At the one-shot HSE06 on r²SCAN+rVV10 orbitals and geometries level, an M-phase (P21/c) ZrO₂ (010) film with 6 layers of metal ions and vacuum on both sides (with 1 H2O taken up on each face per 27 Å² cell) (remark: not checked against measurements; sensitive to the arrangement of H; the k-mesh can miss a band edge) shows an electron affinity from the bulk band edge for the surface with the higher vacuum level of 2.52 eV and an electron affinity from the bulk CBM at the surface with the lower vacuum level of 2.25 eV.
At the one-shot HSE06 on r²SCAN+rVV10 orbitals and geometries level, a free-standing (001) slab of polar orthorhombic (Pca21) HfO₂ with 4 cation layers (polar axis c, with 2 H2O taken up on each face per 26 Å² cell) (remark: not checked against measurements; it may have no barrier to the lower form; sensitive to the arrangement of H; only metastable; the k-mesh can miss a band edge) shows an E_vac − E_CBM(bulk) at the positive polar face of -0.94 eV and a depth of the bulk conduction band minimum below the vacuum level of the negative polar face of -0.22 eV.
According to HSE06 on r²SCAN+rVV10 geometries, a free-standing (010) slab of polar orthorhombic (Pca21) Hf₀.₅Zr₀.₅O₂ with 8 cation layers (polar axis c, Hf and Zr in alternate planes, with 2 H2O taken up on each face per 27 Å² cell) (remark: not checked against measurements; sensitive to the arrangement of H; the k-mesh can miss a band edge) has a χ (bulk CBM, two-surface average) of 2.07 eV.